Computed values

Task: estimate the PET-OMat-S (machine-learned potential) result for ordered SnSe₀.₅Te₀.₅ [R3̄m, no. 166] (uniaxial strain ∥ [11̄00]: +4.5%).
Answer: volume per atom 30.5 A^3/atom

Q: What does PET-OMat-S (machine-learned potential) give for PdAg₃Au₂Sn₂ [Pm, no. 6]?
A: The volume per atom is 18.9 A^3/atom.

Task: estimate the GGA-PBEsol result for Ca₂ZrSnO₆ [Fm3̄m, no. 225].
Answer: volume per atom 13.4 A^3/atom

Task: estimate the PET-OMat-S (machine-learned potential) result for ErTlSe₂ [R3̄m, no. 166].
Answer: volume per atom 29.1 A^3/atom